Relaxed structures from a DFT study of Pd on Al's site in Ga3AlAs4 (P-43m)

They can include metastable forms and reference structures, such as a clean host or a free molecule. Learned potentials proposed many of the starting structures, and made any amorphous part.

A periodic cell (Al11As48Ga36Pd, charge -1, atomic moments summing to 1.3 μB), relaxed in r2SCAN:
96
Lattice="5.6712 11.3425 5.6712 5.6712 5.6712 -11.3425 -5.6712 11.3425 -5.6712" pbc="T T T"
Ga 2.826 11.359 -14.185
Ga -0.013 14.202 -14.19
As 1.425 15.601 -12.759
As 4.253 24.127 -12.757
Al -0.019 11.364 -11.341
Ga 2.835 14.182 -11.342
Al 0.003 17.016 -11.348
Ga 2.835 19.867 -11.342
Al 5.671 22.714 -11.34
As 4.258 9.905 -9.942
As 1.419 12.758 -9.924
As -1.415 15.6 -9.927
As 4.259 15.603 -9.926
As 1.415 18.439 -9.925
As 4.244 21.296 -9.928
Ga 5.695 8.474 -8.536
Ga 2.846 11.326 -8.52
Ga 0 14.178 -8.505
Ga 5.678 14.187 -8.498
Ga 2.839 17.021 -8.507
Ga 8.486 17.071 -8.519
Ga 5.661 19.873 -8.515
Ga 2.827 22.705 -8.499
As 4.257 7.087 -7.097
As 1.417 9.929 -7.087
As 7.084 9.931 -7.095
As -1.415 12.761 -7.085
As 4.252 12.757 -7.094
As 1.413 15.607 -7.086
As 7.096 15.614 -7.094
As 4.256 18.441 -7.09
As 9.865 18.459 -7.107
As 1.41 21.279 -7.084
As 7.053 21.311 -7.099
As 4.244 24.12 -7.08
Al 0.012 5.677 -5.68
Ga -2.811 8.509 -5.681
Ga 2.838 8.503 -5.677
Al 0.001 11.346 -5.666
Al 5.675 11.349 -5.674
Ga 2.837 14.183 -5.675
Ga 8.527 14.215 -5.653
Al 0.006 17.028 -5.661
Al 5.678 17.022 -5.674
Ga 2.839 19.861 -5.669
Ga 8.48 19.869 -5.719
Ga -2.847 14.155 -5.647
As 4.254 9.932 -4.26
As -4.237 12.702 -4.253
As 1.42 12.767 -4.251
As 7.083 12.774 -4.256
As -1.414 15.608 -4.254
As 4.256 15.605 -4.259
As 9.977 15.63 -4.279
As 7.095 18.441 -4.266
As 4.254 21.281 -4.251
As 1.424 7.084 -4.249
As -1.402 9.927 -4.242
As 1.417 18.453 -4.247
Ga 8.528 17.005 -2.868
Ga 2.829 5.655 -2.822
Ga 0.011 8.509 -2.83
Ga 5.667 8.512 -2.833
Ga 2.839 11.348 -2.829
Ga -2.821 11.361 -2.828
Ga 0.005 14.195 -2.831
Ga 5.67 14.187 -2.831
Ga 2.843 17.03 -2.839
Ga 0.025 19.895 -2.795
Ga 5.677 19.851 -2.847
Ga 2.815 22.671 -2.805
As 1.405 4.232 -1.411
As -1.412 7.089 -1.413
As 4.251 7.088 -1.413
As 1.423 9.931 -1.405
As -1.407 12.776 -1.407
As 4.253 12.768 -1.41
As 1.416 15.623 -1.419
As 7.096 15.606 -1.422
As 4.28 18.427 -1.425
As 1.431 21.28 -1.345
Pd -0.019 0.068 -0.047
Al 0.003 5.663 0.002
Ga 2.851 8.517 0.018
Al -0.005 11.354 -0.005
Al 5.669 11.351 0.017
Ga 2.831 14.201 -0.003
Ga 8.492 14.18 0.01
As 1.416 7.093 1.418
As 4.252 9.946 1.44
As 1.389 12.785 1.39
As 7.079 12.765 1.439
As 4.25 15.628 1.4
As 1.421 18.453 1.415
Ga 2.843 5.683 2.843
Ga 5.616 14.174 2.841

A periodic cell (Al11As48Ga36Pd, charge +1), relaxed in r2SCAN:
96
Lattice="5.6712 11.3425 5.6712 5.6712 5.6712 -11.3425 -5.6712 11.3425 -5.6712" pbc="T T T"
Ga 2.831 11.362 -14.178
Ga 0.01 14.225 -14.198
As 4.252 24.13 -12.76
As 1.426 15.598 -12.745
Al 0 11.374 -11.345
Ga 2.847 14.169 -11.334
Al 0.008 17.019 -11.335
Ga 2.834 19.859 -11.336
As 4.256 9.908 -9.934
As 1.427 12.757 -9.917
As 7.086 12.758 -9.924
As -1.408 15.594 -9.926
As 4.252 15.601 -9.921
As 1.42 18.437 -9.922
As 7.061 18.465 -9.949
As 4.246 21.295 -9.932
Ga 2.816 5.709 -8.498
Ga -0.007 8.528 -8.501
Ga 5.664 8.474 -8.527
Ga 2.84 11.328 -8.502
Ga -2.817 11.374 -8.515
Ga 0.015 14.189 -8.504
Ga 5.661 14.17 -8.51
Ga 2.836 17.023 -8.503
Ga 8.46 17.017 -8.541
Ga 5.655 19.873 -8.511
Ga 2.828 22.708 -8.512
As 4.257 7.088 -7.08
As 1.42 9.923 -7.08
As 7.09 9.916 -7.103
As -1.395 12.761 -7.087
As 4.25 12.757 -7.089
As 1.419 15.611 -7.078
As 7.064 15.614 -7.097
As 4.246 18.45 -7.09
As 9.867 18.415 -7.102
As 1.409 21.285 -7.093
As 7.075 21.289 -7.099
As 4.251 24.132 -7.107
Ga 2.834 2.854 -5.673
Al 0 5.691 -5.662
Ga -2.827 8.533 -5.656
Ga 2.843 8.515 -5.661
Al 0.015 11.348 -5.663
Al 5.675 11.348 -5.683
Ga -2.828 14.159 -5.683
Ga 2.834 14.184 -5.672
Ga 8.507 14.222 -5.693
Al -0.005 17.029 -5.665
Al 5.655 17.031 -5.675
Ga 2.826 19.87 -5.678
Ga 8.48 19.855 -5.67
As 4.264 9.937 -4.252
As -4.218 12.69 -4.252
As 7.092 12.786 -4.263
As 4.246 15.613 -4.259
As 9.926 15.673 -4.274
As 7.069 18.444 -4.253
As 4.256 21.28 -4.267
As 1.43 7.082 -4.246
As -1.386 9.92 -4.245
As 1.423 12.767 -4.248
As -1.42 15.599 -4.249
As 1.408 18.467 -4.24
Ga 2.844 5.656 -2.831
Ga 0.02 8.495 -2.822
Ga 5.671 8.511 -2.837
Ga -2.794 11.311 -2.809
Ga 2.841 11.351 -2.835
Ga 0.008 14.188 -2.837
Ga 5.663 14.196 -2.844
Ga 2.83 17.036 -2.842
Ga -0.015 19.905 -2.816
As 1.413 4.237 -1.411
As -1.409 7.082 -1.411
As 4.252 7.089 -1.415
As 1.427 9.928 -1.412
As -1.408 12.778 -1.408
As 4.251 12.777 -1.42
As 1.41 15.623 -1.423
As 7.08 15.608 -1.42
As 4.249 18.444 -1.419
As 1.442 21.331 -1.385
Pd -0.013 0.064 -0.025
Al 0.004 5.659 0.004
Ga 2.837 8.502 0.002
Al -0.002 11.33 -0.003
Al 5.668 11.361 -0.008
Ga 2.831 14.202 -0.014
Al -0.005 17.038 -0.005
As 4.246 9.949 1.411
As 7.086 12.768 1.415
As 4.245 15.607 1.417
As 1.412 18.456 1.408
Ga 2.834 5.677 2.835
Ga 5.664 14.164 2.845

A periodic cell (Al11As48Ga36Pd, charge -3), relaxed in r2SCAN:
96
Lattice="5.6712 11.3425 5.6712 5.6712 5.6712 -11.3425 -5.6712 11.3425 -5.6712" pbc="T T T"
As 1.408 15.592 -12.795
Ga 2.817 14.179 -11.372
Al -0.007 16.994 -11.367
Ga 2.847 19.862 -11.342
As 4.266 9.885 -9.941
As 1.421 12.746 -9.933
As -1.427 15.581 -9.934
As 4.255 15.578 -9.937
As 1.414 18.419 -9.94
As 4.26 21.28 -9.923
Ga 5.748 8.477 -8.528
Ga 2.851 11.307 -8.534
Ga -0.026 14.139 -8.509
Ga 5.697 14.184 -8.495
Ga 2.842 17.002 -8.518
Ga 0.001 19.836 -8.503
Ga 5.683 19.854 -8.519
Ga 2.828 22.679 -8.49
Ga 5.591 25.528 -8.53
As 4.262 7.068 -7.12
As 1.411 9.91 -7.102
As 7.091 9.95 -7.064
As -1.445 12.739 -7.083
As 4.255 12.745 -7.101
As 1.417 15.568 -7.11
As 7.128 15.587 -7.084
As 4.273 18.414 -7.101
As 1.416 21.252 -7.074
As 7.077 21.285 -7.1
As 4.238 24.077 -7.054
Ga 8.534 19.812 -5.752
Ga 2.837 8.468 -5.701
Al -0.021 11.323 -5.68
Al 5.659 11.332 -5.652
Ga 2.842 14.165 -5.674
Al 0.024 17.005 -5.688
Al 5.706 16.999 -5.678
Ga 2.864 19.83 -5.673
Al 5.672 22.669 -5.683
Ga -2.853 14.149 -5.597
Ga 8.534 14.188 -5.589
As 1.413 7.075 -4.254
As -1.449 9.921 -4.266
As 4.237 9.896 -4.259
As -4.286 12.722 -4.289
As 1.407 12.748 -4.259
As -1.389 15.623 -4.256
As 4.273 15.581 -4.261
As 9.962 15.617 -4.284
As 1.439 18.401 -4.286
As 7.135 18.401 -4.268
As 4.292 21.25 -4.277
As 7.059 12.729 -4.237
Ga -0.026 8.507 -2.858
Ga -2.863 11.405 -2.867
Ga 8.533 16.917 -2.857
Ga 5.697 19.806 -2.878
Ga 2.811 5.635 -2.824
Ga 2.83 11.329 -2.833
Ga 0.003 14.19 -2.828
Ga 5.674 14.16 -2.813
Ga -2.804 17.025 -2.808
Ga 2.859 17.008 -2.848
Ga 0.085 19.86 -2.813
Ga 2.819 22.59 -2.814
As 1.406 4.213 -1.407
As -1.425 7.071 -1.428
As 4.244 7.073 -1.42
As 1.41 9.906 -1.42
As 4.247 12.742 -1.403
As -1.402 12.761 -1.405
As 1.423 15.608 -1.417
As 7.069 15.578 -1.383
As 4.294 18.405 -1.436
As -1.404 18.462 -1.408
As 1.392 21.289 -1.385
Ga 2.817 19.856 -0.084
Al -0.001 5.648 -0.004
Ga 2.851 8.513 0.023
Al 0 11.344 -0.005
Al 5.67 11.327 0.03
Ga 8.47 14.136 0.021
Ga 2.83 14.184 0.006
Al 0.006 17.041 0.001
Al 5.663 16.997 -0.003
Pd 0.006 22.67 0.001
As 1.423 7.072 1.419
As 1.401 12.755 1.394
As 4.247 15.613 1.404
As 1.413 18.465 1.41
As 4.262 9.917 1.452
As 7.078 12.731 1.457
Ga 2.808 17.017 2.804
Ga 2.864 11.407 2.861
Ga 5.596 14.139 2.86
As 4.291 12.714 4.288

A periodic cell (Al11As48Ga36Pd, charge -2, atomic moments summing to 0.7 μB), relaxed in r2SCAN:
96
Lattice="5.6712 11.3425 5.6712 5.6712 5.6712 -11.3425 -5.6712 11.3425 -5.6712" pbc="T T T"
As 1.357 18.391 -15.542
Ga 2.815 17.047 -14.174
Ga 2.851 22.678 -14.161
As 4.248 12.733 -12.758
As 1.417 15.577 -12.76
As 4.268 18.421 -12.742
Al -0.008 16.99 -11.35
Al 5.665 11.31 -11.339
Ga 2.821 14.156 -11.344
Ga 2.845 19.848 -11.336
As 4.254 9.889 -9.927
As 1.408 12.726 -9.923
As -1.424 15.572 -9.923
As 4.26 15.57 -9.929
As 1.415 18.411 -9.93
As 4.26 21.267 -9.922
Ga 5.713 8.507 -8.485
Ga 2.838 11.304 -8.512
Ga -0.031 14.127 -8.501
Ga 5.691 14.168 -8.494
Ga 2.835 16.986 -8.513
Ga -0.004 19.831 -8.506
Ga 5.681 19.839 -8.519
Ga 2.836 22.678 -8.497
Ga 5.643 25.516 -8.519
As 4.256 7.075 -7.091
As 1.405 9.901 -7.085
As -1.459 12.721 -7.075
As 4.256 12.737 -7.091
As 1.407 15.556 -7.106
As 7.119 15.59 -7.094
As 4.268 18.404 -7.102
As 1.414 21.25 -7.086
As 7.07 21.273 -7.095
As 4.245 24.083 -7.067
As 7.093 9.948 -7.049
Ga 2.831 8.479 -5.673
Al -0.024 11.317 -5.669
Pd -5.615 11.353 -5.712
Ga 2.835 14.157 -5.676
Al 0 16.972 -5.688
Al 5.699 16.997 -5.677
Ga 2.85 19.824 -5.683
Ga 8.527 19.824 -5.74
Al 5.656 22.663 -5.677
Al 5.68 11.352 -5.644
Ga -2.895 14.111 -5.608
Ga 8.569 14.21 -5.641
As -1.45 9.911 -4.255
As 4.251 9.912 -4.255
As 1.408 12.738 -4.256
As -1.423 15.577 -4.258
As 4.269 15.572 -4.266
As 10.025 15.627 -4.288
As 1.432 18.372 -4.303
As 7.126 18.409 -4.271
As 4.264 21.241 -4.263
As 1.41 7.064 -4.246
As 7.103 12.766 -4.248
Ga 2.854 16.994 -2.851
Ga 8.56 16.96 -2.872
Ga 0.06 19.814 -2.858
Ga 5.688 19.81 -2.865
Ga 2.817 5.63 -2.82
Ga -0.024 8.496 -2.846
Ga 2.832 11.327 -2.829
Ga -0.002 14.172 -2.831
Ga 5.684 14.168 -2.824
Ga 2.792 22.596 -2.806
As 1.399 4.208 -1.407
As 4.248 7.062 -1.415
As 1.41 9.902 -1.415
As 4.257 12.743 -1.412
As 1.421 15.595 -1.425
As 7.103 15.584 -1.413
As -1.401 18.431 -1.425
As 4.286 18.397 -1.435
As 1.377 21.203 -1.41
Ga 2.826 19.831 -0.06
Ga 2.844 8.498 0.014
Al -0.001 11.332 -0.001
Al 5.671 11.323 0.017
Ga 8.483 14.142 0.016
Ga 2.834 14.176 -0.003
Al 0.006 17.019 -0.002
Al 5.682 16.995 -0.018
As 1.417 7.063 1.417
As 4.261 9.908 1.433
As 1.407 12.746 1.393
As 7.076 12.731 1.446
As 4.253 15.608 1.391
As 1.421 18.43 1.413
Ga 2.861 11.389 2.841
Ga 5.606 14.148 2.842
Ga 2.819 17.001 2.817
As 4.264 12.733 4.261

A periodic cell (Al11As48Ga36Pd, atomic moments summing to 0.7 μB), relaxed in r2SCAN:
96
Lattice="5.6712 11.3425 5.6712 5.6712 5.6712 -11.3425 -5.6712 11.3425 -5.6712" pbc="T T T"
As 1.417 15.595 -12.765
As 4.253 24.111 -12.757
Al -0.005 11.352 -11.346
Ga 2.837 14.174 -11.348
Al 0 17.012 -11.35
Ga 2.834 19.852 -11.342
Al 5.666 22.694 -11.341
As 4.257 9.919 -9.927
As 1.417 12.758 -9.929
As 7.085 12.756 -9.926
As -1.415 15.595 -9.929
As 4.253 15.594 -9.929
As 1.413 18.429 -9.93
As 7.078 18.438 -9.931
As 4.246 21.278 -9.925
Ga 5.682 8.492 -8.519
Ga -2.835 11.334 -8.498
Ga 2.837 11.336 -8.513
Ga 0 14.176 -8.509
Ga 5.667 14.173 -8.508
Ga 2.834 17.015 -8.512
Ga 8.501 17.015 -8.503
Ga 5.661 19.854 -8.509
Ga 2.826 22.692 -8.504
Ga 8.502 22.688 -8.51
Ga 5.665 25.538 -8.523
As 4.257 7.087 -7.092
As 1.417 9.925 -7.09
As 7.089 9.926 -7.088
As -1.413 12.755 -7.086
As 4.251 12.755 -7.09
As 1.417 15.596 -7.091
As 7.08 15.597 -7.09
As 4.251 18.43 -7.091
As 9.904 18.433 -7.078
As 1.409 21.271 -7.086
As 7.077 21.276 -7.094
As 4.248 24.109 -7.092
Al 0.004 5.672 -5.667
Ga -2.829 8.508 -5.678
Ga 2.837 8.504 -5.675
Al 0.004 11.342 -5.67
Al 5.667 11.341 -5.675
Ga -2.835 14.167 -5.665
Ga 2.833 14.176 -5.673
Ga 8.505 14.188 -5.669
Al 0.001 17.012 -5.674
Al 5.667 17.015 -5.673
Ga 2.831 19.851 -5.675
Ga 8.498 19.853 -5.672
As 1.422 7.084 -4.252
As -1.411 9.923 -4.255
As 4.253 9.925 -4.255
As -4.258 12.74 -4.268
As 1.418 12.758 -4.251
As 7.078 12.76 -4.253
As 4.252 15.597 -4.257
As 9.929 15.621 -4.277
As 1.418 18.428 -4.258
As 7.085 18.43 -4.257
As 4.256 21.266 -4.263
As -1.411 15.599 -4.248
Ga -0.005 2.824 -2.82
Ga 2.841 5.664 -2.834
Ga 0.007 8.504 -2.833
Ga 5.669 8.506 -2.837
Ga -2.835 11.338 -2.843
Ga 2.84 11.343 -2.832
Ga 0.005 14.181 -2.832
Ga 5.666 14.18 -2.834
Ga 2.836 17.015 -2.838
Ga 8.512 17.014 -2.844
Ga 5.671 19.85 -2.839
Ga 0.013 19.855 -2.823
As 1.421 4.246 -1.415
As -1.414 7.083 -1.418
As 4.256 7.087 -1.413
As 1.422 9.924 -1.412
As -1.415 12.763 -1.415
As 4.254 12.761 -1.41
As 1.414 15.605 -1.414
As 7.087 15.597 -1.418
As 4.263 18.424 -1.422
As 1.425 21.269 -1.405
Al 0.003 5.662 -0.003
Ga 2.841 8.505 0.009
Al -0.002 11.336 -0.002
Al 5.669 11.345 0.009
Ga 2.833 14.184 0.001
Ga 8.5 14.178 0.002
As 4.257 9.928 1.429
As 7.086 12.755 1.427
As 4.253 15.599 1.416
As 1.414 18.44 1.411
Ga 2.836 5.673 2.838
Pd 5.668 11.346 5.646

A periodic cell (Al11As48Ga36Pd, charge +2, atomic moments summing to 0.7 μB), relaxed in r2SCAN:
96
Lattice="5.6712 11.3425 5.6712 5.6712 5.6712 -11.3425 -5.6712 11.3425 -5.6712" pbc="T T T"
Ga 2.841 11.365 -14.169
Ga 0.027 14.196 -14.173
As 4.257 18.458 -12.755
As 4.25 24.115 -12.76
As 1.425 15.606 -12.743
Pd 5.662 5.692 -11.347
Ga 2.821 8.529 -11.317
Al 0.007 11.369 -11.336
Ga 2.849 14.185 -11.328
Al 0.005 17.029 -11.336
Ga 2.83 19.86 -11.334
Al 5.667 22.699 -11.343
As 4.257 9.94 -9.929
As 1.422 12.772 -9.918
As -1.41 15.61 -9.922
As 4.254 15.619 -9.917
As 1.412 18.444 -9.921
As 7.085 18.462 -9.925
As 4.252 21.287 -9.928
Ga 2.826 5.718 -8.504
Ga -0.006 8.539 -8.493
Ga 5.639 8.506 -8.511
Ga -2.829 11.391 -8.512
Ga 2.835 11.356 -8.497
Ga 0.015 14.208 -8.504
Ga 5.662 14.184 -8.514
Ga 2.83 17.034 -8.503
Ga 8.491 17.007 -8.517
Ga 5.658 19.865 -8.502
Ga 2.831 22.697 -8.511
As 4.25 7.096 -7.078
As 1.422 9.938 -7.082
As 7.094 9.923 -7.101
As -1.401 12.771 -7.092
As 4.253 12.775 -7.088
As 1.419 15.623 -7.075
As 7.072 15.616 -7.09
As 4.247 18.446 -7.082
As 9.919 18.437 -7.083
As 1.409 21.287 -7.089
As 7.086 21.28 -7.097
As 4.248 24.117 -7.096
Ga 2.846 2.866 -5.674
Al 0.008 5.693 -5.66
Ga 2.84 8.533 -5.659
Al 0.01 11.357 -5.667
Al 5.67 11.352 -5.69
Ga -2.827 14.184 -5.703
Ga 2.832 14.193 -5.67
Ga 8.494 14.194 -5.701
Al -0.014 17.031 -5.669
Al 5.66 17.033 -5.669
Ga 2.825 19.868 -5.677
Ga -2.821 8.521 -5.639
As 4.264 9.95 -4.252
As -4.251 12.735 -4.264
As 1.422 12.772 -4.256
As 7.088 12.774 -4.253
As 4.249 15.616 -4.259
As 9.934 15.623 -4.263
As 4.244 21.28 -4.258
As 1.426 7.1 -4.249
As -1.394 9.935 -4.245
As -1.422 15.599 -4.246
As 1.416 18.452 -4.243
As 7.071 18.45 -4.249
Ga 0.022 2.854 -2.84
Ga 2.847 5.684 -2.836
Ga 0.018 8.512 -2.82
Ga 5.671 8.523 -2.839
Ga -2.816 11.324 -2.82
Ga 2.84 11.363 -2.839
Ga 0.009 14.187 -2.839
Ga 5.661 14.196 -2.845
Ga 2.831 17.026 -2.834
Ga -0.03 19.874 -2.834
As 1.416 4.267 -1.413
As -1.411 7.101 -1.411
As 4.256 7.104 -1.417
As 1.427 9.947 -1.415
As 4.258 12.777 -1.42
As 1.411 15.615 -1.414
As 7.085 15.606 -1.426
As 4.25 18.442 -1.42
As 1.419 21.299 -1.392
Al 0.006 5.686 0.004
Ga 2.832 8.514 -0.006
Al 0.001 11.347 0.001
Al 5.671 11.362 -0.007
Ga 2.837 14.194 -0.009
As 1.42 7.105 1.419
As 4.251 9.947 1.409
As 7.09 12.777 1.408
As 4.246 15.607 1.42
As 1.416 18.442 1.415
Ga 2.828 5.678 2.827

A periodic cell (Al5As24Ga18Pd, charge +2, net moment 1 μB), relaxed in HSE06:
48
Lattice="-5.6712 -5.6712 5.6712 -5.6712 5.6712 5.6712 -5.6712 0 -11.3425" pbc="T T T"
As -7.088 1.433 -7.073
Ga -8.486 -2.828 -5.733
Al -5.67 -0.002 -5.655
Ga -8.486 2.856 -5.629
As -9.938 -4.296 -4.312
As -7.105 -1.43 -4.262
As -9.918 1.431 -4.263
Ga -11.379 -2.853 -2.856
Ga -11.285 2.886 -2.865
Ga -2.857 -0.056 -2.833
Ga -8.503 -0.001 -2.84
Ga -5.663 2.824 -2.822
As -12.735 1.45 -1.458
As -7.107 -4.253 -1.44
As -9.915 -1.445 -1.443
As -4.301 -1.412 -1.416
As -15.512 -1.347 -1.444
As -7.086 1.405 -1.413
As -9.918 4.27 -1.403
Ga -8.508 -2.847 -0.002
Al -11.326 0.006 -0.033
Al -5.69 0.002 0.031
Ga -8.505 2.818 -0.003
As -9.911 -4.253 1.434
As -12.714 -1.411 1.411
As -7.098 -1.448 1.444
As -9.924 1.407 1.411
As -7.095 4.273 1.402
As -1.508 -1.348 1.451
As -4.284 1.45 1.454
Ga -14.158 -0.061 2.829
Ga -8.511 -0.002 2.837
Ga -11.353 2.823 2.817
Ga -5.636 -2.856 2.854
Ga -2.897 0.062 2.896
Ga -5.728 2.884 2.859
As -7.088 -4.293 4.319
As -9.914 -1.424 4.258
As -4.277 -1.417 4.271
As -7.096 1.431 4.26
Ga -8.524 2.86 5.624
Ga -8.533 -2.823 5.726
Al -11.346 0.002 5.652
Al -5.673 0.025 5.671
Pd -5.675 5.584 5.672
As -7.069 -1.414 7.07
As -9.926 1.433 7.076
Ga -8.446 0.058 8.444

A periodic cell (Al5As24Ga18Pd, charge +1), relaxed in HSE06:
48
Lattice="-5.6712 -5.6712 5.6712 -5.6712 5.6712 5.6712 -5.6712 0 -11.3425" pbc="T T T"
As -7.089 1.423 -7.081
Ga -8.495 -2.853 -5.729
Al -5.668 0 -5.662
Ga -8.471 2.88 -5.667
As -9.944 -4.35 -4.378
As -12.705 -1.432 -4.306
As -7.115 -1.426 -4.276
As -9.923 1.471 -4.273
Ga -11.358 -2.906 -2.9
Ga -5.691 -2.838 -2.854
Ga -14.058 0.042 -2.943
Ga -8.517 0.014 -2.855
Ga -11.33 2.941 -2.898
Ga -2.847 -0.045 -2.811
As -9.925 -1.456 -1.467
As -15.424 -1.282 -1.476
As -12.716 1.46 -1.478
As -7.113 -4.254 -1.444
As -4.306 -1.412 -1.415
As -7.085 1.407 -1.412
As -9.917 4.27 -1.412
Ga -8.508 -2.835 -0.001
Al -11.325 0.006 -0.044
Al -5.69 0.004 0.042
Ga -8.507 2.823 -0.001
As -9.906 -4.257 1.437
As -12.707 -1.411 1.411
As -9.927 1.407 1.413
As -7.098 4.273 1.412
As -7.086 -1.459 1.467
As -1.59 -1.274 1.476
As -4.301 1.461 1.473
Ga -11.324 -2.838 2.85
Ga -14.169 -0.05 2.808
Ga -5.656 -2.908 2.898
Ga -8.498 0.013 2.852
Ga -2.955 0.05 2.941
Ga -5.686 2.939 2.892
As -9.907 -1.418 4.273
As -4.311 -1.43 4.302
As -7.093 1.472 4.271
As -7.078 -4.349 4.383
Ga -8.525 -2.848 5.719
Al -11.352 0.006 5.661
Al -5.673 0.046 5.67
Ga -8.539 2.883 5.667
Pd -5.67 5.434 5.667
As -9.924 1.422 7.083

A periodic cell (Al5As24Ga18Pd, net moment 1 μB), relaxed in HSE06:
48
Lattice="-5.6712 -5.6712 5.6712 -5.6712 5.6712 5.6712 -5.6712 0 -11.3425" pbc="T T T"
As -7.114 1.448 -7.067
As -9.985 -1.447 -7.026
Ga -8.537 -2.898 -5.676
Al -11.34 0.046 -5.669
Al -5.693 0.012 -5.669
Ga -8.511 2.931 -5.683
Pd -11.339 5.424 -5.671
As -9.955 -4.385 -4.292
As -12.693 -1.448 -4.314
As -7.122 -1.428 -4.276
As -9.933 1.492 -4.268
Ga -14.049 0.035 -2.953
Ga -11.334 -2.902 -2.875
Ga -8.522 0.026 -2.861
Ga -2.851 -0.003 -2.851
Ga -11.351 2.937 -2.857
Ga -5.686 -2.821 -2.84
As -15.464 -1.264 -1.526
As -7.08 -4.244 -1.406
As -9.929 -1.427 -1.45
As -4.278 -1.393 -1.426
As -12.728 1.448 -1.449
As -7.086 1.417 -1.421
As -9.917 4.277 -1.394
Ga -8.505 -2.815 0.001
Al -11.329 0.013 -0.016
Al -5.682 0.007 0.023
Ga -8.503 2.834 0.001
As -9.93 -4.242 1.411
As -12.73 -1.392 1.43
As -9.922 1.421 1.427
As -4.284 1.447 1.449
As -7.093 4.279 1.401
As -7.081 -1.432 1.458
As -1.544 -1.259 1.531
Ga -11.325 -2.821 2.845
Ga -5.671 -2.903 2.879
Ga -14.158 -0.006 2.856
Ga -8.486 0.028 2.864
Ga -5.657 2.935 2.857
Ga -2.959 0.042 2.956
As -7.057 -4.383 4.301
As -9.888 -1.424 4.277
As -7.074 1.493 4.273
Ga -8.475 -2.895 5.675
Al -11.317 0.012 5.675
Ga -8.495 2.932 5.688
As -9.893 1.446 7.074

A periodic cell (Al5As24Ga18Pd, charge -1, net moment 2 μB), relaxed in HSE06:
48
Lattice="-5.6712 -5.6712 5.6712 -5.6712 5.6712 5.6712 -5.6712 0 -11.3425" pbc="T T T"
As -9.959 -1.425 -7.052
As -7.086 1.408 -7.096
Ga -8.528 -2.861 -5.663
Al -5.666 0.006 -5.677
Ga -8.499 2.861 -5.712
As -9.959 -4.3 -4.301
As -7.099 -1.408 -4.267
As -9.933 1.46 -4.269
Ga -11.334 -2.868 -2.871
Ga -14.124 -0.02 -2.882
Ga -8.521 0.022 -2.855
Ga -11.378 2.876 -2.851
Ga -5.679 -2.82 -2.838
Ga -2.823 0.016 -2.814
As -15.514 -1.368 -1.473
As -7.096 -4.245 -1.422
As -9.93 -1.414 -1.432
As -4.262 -1.413 -1.417
As -12.758 1.421 -1.425
As -7.089 1.422 -1.419
As -9.922 4.263 -1.424
Ga -8.509 -2.818 -0.001
Al -11.346 0.006 -0.006
Al -5.671 0.005 0.006
Ga -8.508 2.848 -0.002
As -9.921 -4.246 1.42
As -12.753 -1.413 1.415
As -7.085 -1.416 1.432
As -9.926 1.423 1.417
As -4.258 1.421 1.422
As -7.093 4.264 1.422
As -1.501 -1.367 1.473
Ga -11.338 -2.82 2.835
Ga -14.192 0.014 2.812
Ga -5.636 2.876 2.847
Ga -5.679 -2.87 2.868
Ga -8.496 0.021 2.852
Ga -2.891 -0.017 2.88
As -7.057 -4.3 4.302
As -9.919 -1.406 4.265
As -7.082 1.46 4.266
Ga -8.49 -2.86 5.656
Al -11.351 0.008 5.676
Al -5.673 0.018 5.671
Ga -8.514 2.863 5.707
Pd -5.672 5.524 5.67
As -7.057 -1.427 7.049
As -9.927 1.408 7.095

A periodic cell (Al5As24Ga18Pd, charge -2, net moment 1 μB), relaxed in HSE06:
48
Lattice="-5.6712 -5.6712 5.6712 -5.6712 5.6712 5.6712 -5.6712 0 -11.3425" pbc="T T T"
As -7.12 1.397 -7.118
Al -5.702 -0.007 -5.717
Ga -8.539 2.871 -5.746
Ga -8.553 -2.913 -5.629
As -7.104 -1.418 -4.278
As -9.95 1.45 -4.279
As -4.304 1.423 -4.313
As -9.909 -4.364 -4.228
Ga -11.303 -2.908 -2.876
Ga -8.538 0.008 -2.869
Ga -2.879 0.024 -2.891
Ga -11.419 2.864 -2.862
Ga -5.688 -2.822 -2.831
As -7.062 -4.247 -1.374
As -9.95 -1.409 -1.426
As -4.25 -1.422 -1.431
As -12.77 1.391 -1.419
As -7.099 1.411 -1.442
As -9.935 4.236 -1.43
Ga -8.517 -2.809 -0.007
Al -11.36 -0.002 0.008
Al -5.673 -0.003 -0.023
Ga -8.517 2.829 -0.01
As -12.781 -1.422 1.414
As -7.082 -1.408 1.411
As -1.444 -1.338 1.432
As -9.934 1.415 1.426
As -4.262 1.391 1.403
As -7.102 4.235 1.417
Ga -11.348 -2.822 2.816
Ga -5.612 2.865 2.844
Ga -5.729 -2.91 2.857
Ga -2.896 -0.073 2.858
Ga -14.154 0.021 2.873
Ga -8.497 0.009 2.851
As -7.124 -4.36 4.212
As -4.308 -1.477 4.29
As -9.933 -1.414 4.261
As -7.083 1.451 4.26
Ga -8.484 -2.91 5.605
Al -11.337 -0.006 5.703
Al -5.682 -0.012 5.664
Ga -8.491 2.873 5.728
Pd -5.68 5.661 5.661
As -7.055 -1.479 7.034
As -9.912 1.397 7.098
Ga -8.465 -0.073 8.466
As -9.913 -1.339 9.894
